According to r2SCAN molecular dynamics, one impact of a neutral 15 eV He atom on adsorbate-free W(100) (incident along the normal, on a line that passes 0.70 Å from W at the top and 1.64 Å from W 1.5 Å below the top, slab at 0 K) (remark: not checked against measurements; one trajectory, not a mean) has a number of unhealed bond breaks in the slab of 0.00.